First-principles data

Within LDA, L21 VFe2Al ((001) biaxial strain, ε∥ = +1%, ε⊥ = 0) is found to have a DOS near EF (about ±0.2 eV) of 0.122 states/eV per atom, a strain energy Es of 4.093 meV atom⁻¹ and a direction-averaged in-plane stress σip (positive for tension) of 5.889 GPa.

intermetallic MnFe8Co3Ni4 (space group P4mm) was studied in r²SCAN, where its DOS near EF (about ±0.4 eV) equals 0.734 states/eV per atom, its spin polarisation of the electronic states near the Fermi level equals -50.19 % and its largest local spin magnetic moment μ_spin equals 2.914 Bohr magnetons.

Within PBEsol, ordered CdSn0.5Si0.5As2 (space group Ama2) is found to have a relative energy E_rel (reference: I-4 ordering) of 32.76 meV atom⁻¹.

YScC3N6 (space group Cm) was studied in PBE0, where its calculated bandgap energy equals 3.96 eV.

intermetallic Zr4Ti2NbBi (space group Amm2) was studied in r²SCAN, where its mean atomic volume equals 21.2 A^3/atom.

Mo2As2P (space group Cm) was studied in LDA (remark: doubtful: it includes the strain energy of another functional's geometry), where its energy measured from that of the Imm2 ordering with an unlike-pair fraction of 30% equals -26.25 meV atom⁻¹.

Within MACE-MPA-0 (machine-learned potential), intermetallic TiNi2 (space group Fd-3m) is found to have a vL (polycrystal) of 6.282 km/s, a polycrystalline transverse sound velocity of 3.333 km/s and a Debye temperature ΘD from the average sound velocity of 475.6 K.

Si8Ge3C3Sn2 (space group Pm) was studied in r²SCAN, where its mean atomic volume equals 17.9 A^3/atom.

Within HSE06, MgHgZn8Se6Te4 (space group C2) is found to have a calculated bandgap energy of 1.70 eV.

Within optB88-vdW, intermetallic Mg3La3IrPd2 (space group P-62m) is found to have a calculated bandgap energy of 0.00 eV.

Ba2AuAg3Ge4 (barium gold silver germanide) (space group P-4m2) was studied in PET-OMAD-S (machine-learned potential) (remark: without LO-TO splitting), where its top zone-centre optical mode equals 168 1/cm.

Within r²SCAN, MgZnC (magnesium zinc carbide) (space group P42/mmc) is found to have an optical transition energy (median) of 4.147 eV and a relative energy E_rel (reference: F-43m ordering) of 79.68 meV atom⁻¹.